Crystal  Space group  Method  Remark  Result
CaHf4N5  R-3m  DFT (r2SCAN)  -  ⟨V_Bader⟩(Ca) 11.4 Å³; ⟨V_Bader⟩(Hf) 11.0 Å³; ⟨V_Bader⟩(N) 13.1 Å³
YNiZnSi2  I-4m2  DFT (r2SCAN)  -  G 79.5 GPa; E-modulus 197 GPa; Poisson ratio 0.24; mass per unit volume 5.71 g/cm³; inverse volume compressibility 125 GPa; universal anisotropy index A^U 0.12
SrMgIn₂  Cmcm, #63  DFT (r2SCAN)  -  main component Vzz of the EFG tensor at Sr 2.26 ×10²¹ V/m²; asymmetry parameter η of the Sr EFG tensor 0.23; size of the Sr NMR quadrupolar coupling CQ 16.7 MHz; frequency of the uppermost Sr NQR line 2.77 MHz; main component Vzz of the EFG tensor at Mg 0.14 ×10²¹ V/m²; asymmetry parameter η of the Mg EFG tensor 0.64
PdIn₄Ga  I4₁/amd, #141  DFT (r2SCAN)  -  average Bader charge of Pd -0.88 e; average Bader charge of In 0.33 e; average Bader charge of Ga -0.42 e
Na₃CeNp₂N₆  C2/m, #12  DFT (r2SCAN)  -  ΔEf -1.12 eV per atom
ordered Cs₁.₅K₀.₅MoS₄  P3̄m1, #164  r2SCAN+rVV10 shifted to the HSE06 gap  -  computed E_onset − Eg 0.22 eV; direct absorption onset at α = 10 μm⁻¹ 2.83 eV; direct optical absorption coefficient α at λ = 589 nm 0.00 per μm; photovoltaic efficiency limit of a 0.5 μm film from direct optical transitions 7.2 %
YPd₄Al₃  R3̄m, #166  DFT (r2SCAN)  -  (ρλ)_max (worst transport axis) 19.2 ×10⁻¹⁶ Ω m²
Pt₆Cu₅Ge  Cmmm, #65  DFT (r2SCAN)  -  computed bandgap 0.00 eV
MgRu2Al2  P4/mbm  DFT (r2SCAN)  -  ⟨V_Bader⟩(Mg) 5.6 Å³; ⟨V_Bader⟩(Ru) 26.7 Å³; ⟨V_Bader⟩(Al) 7.0 Å³
CaLaPt₂  Amm2, #38  DFT (r2SCAN)  metallic, and in good metals electrons carry most of the heat  electronic thermal conductivity from the Wiedemann–Franz law at 300 K 38 W/mK; Pugh's ductility index (B/G) 2.73; longitudinal speed of sound 3.48 km s⁻¹; speed of sound (transverse waves) 1.73 km s⁻¹; Debye-averaged speed of sound 1.94 km s⁻¹; Debye characteristic temperature 200 K; κph,min 0.46 W/mK
TlCdNpCl6  P-31c  r2SCAN+rVV10 shifted to the HSE06 gap  -  direct absorption onset at α = 1 μm⁻¹ 3.48 eV; computed E_onset − Eg 0.13 eV; direct absorption onset at α = 10 μm⁻¹ 4.11 eV; direct optical absorption coefficient α at λ = 589 nm 0.00 per μm; photovoltaic efficiency limit of a 0.5 μm film from direct optical transitions 1.0 %
Cr₃N₂  C2/m, #12  DFT (r2SCAN)  -  (ρλ)_max (worst transport axis) 105 ×10⁻¹⁶ Ω m²